Compound; Space group; System; experiment; Method; Remark; Calculated band gap [eV]
IrAlO4; Pmmm; Pmmm order with 50% unlike pairs; -; HSE06 hybrid DFT; doubtful; 0.00
Sr₂Ca₂Sn₃GeN₄; No. 6; -; -; HSE06 hybrid DFT; -; 0.00
LaAlAs₂O₆; No. 148; -; -; HSE06 hybrid DFT; -; 4.36
CaAg₂Si₂; No. 139; -1.2% (100) biaxial strain; -; HSE06 hybrid DFT; -; 0.00
CdZn₄Se₃Te₂; No. 8; +1.6% (001) biaxial strain; -; B3PW91; -; 1.89
Rb2Ag2HfSe4; C222; -; -; GW (G0W0 from HSE06); -; 3.00
La₄AsPTe₂; No. 25; -; -; DFT (PBEsol); -; 0.00
LaMnNP; P4/nmm; spins ferromagnetic; -; HSE06 hybrid DFT; -; 0.00
W2Mo2NbCrC6; Cm; -2.4% biaxial strain in the (001) plane; -; TASK; -; 0.00
Sn₂SeTe; No. 31; constrained to the Ge₂SeTe lattice; -; HSEsol; -; 0.00
C₅As₄; No. 161; P = 2 GPa; -; MN12-SX; -; 0.00
C3Si7; Cm; +2.4% biaxial strain in the (001) plane, other dimensions held; -; v2-sregTM; -; 0.00
GeSi₇; No. 166; +2.4% (0001) biaxial strain; -; DFT-LDA; -; 0.00
V₂IrRh; No. 65; -; -; r2SCAN meta-GGA; -; 0.00
InAlO₃; No. 161; -1.5% (0001) biaxial strain; -; HSE06 hybrid DFT; -; 4.28
Mn2Ga2Si; P-3m1; -2% biaxial strain in the (0001) plane; -; DFT (PBEsol); -; 0.00
BaSi2; P6/mmm; -; BaSi2 (phase not stated): band gap 1.3 eV (approximate value); HSE06 hybrid DFT; -; 0.00
CoTe; No. 119; -; -; HSE06 hybrid DFT; -; 0.00
Cd₄Se₃Te; No. 8; -1.2% (100) biaxial strain; -; DFT (PBEsol); -; 0.28
MgLa₂Zn₃; No. 123; under +3% shear between [110] and [001]; -; r2SCAN+SOC; -; 0.00
ZnHg₄S₄Se; No. 1; constrained to the ZnCd₄S₄Se lattice; -; HSE06 hybrid DFT; -; 0.76
Li₄CdN₂; No. 12; +2.4% (0001) biaxial strain; -; HSE06 hybrid DFT; -; 1.57
GdPdAl; No. 189; -; -; HISS; -; 0.00
MnAl; No. 221; uniaxial strain ∥ [111]: -1.5%; -; PBEsol+DMFT; -; 0.00